[PBEsol+DMFT] Re5Fe (Cmmm, no. 65): largest lasting moment of a d shell in the paramagnet = 0.815 μB, largest instantaneous moment of a d shell = 1.962 μB, mass enhancement of the quasiparticles = 1.394
[hybrid DFT (HSE06)] Ba5SrTi4O14 (Amm2): computed smallest direct gap = 3.380 eV